First-principles data

We ran optB86b-vdW on r2SCAN geometries on dissolved Ti in ZrN (space group Fm-3m) (rich limits set by the pure elements or spontaneous vacancies, ignoring other compounds) (remark: the same calculation in r2SCAN missed its lab check) and found that its equilibrium activation energy of diffusion by Zr vacancies, from its most stable site (Zr-rich) is 6.76 eV and its equilibrium activation energy of diffusion by Zr vacancies, from its most stable site (N-rich) is 3.94 eV.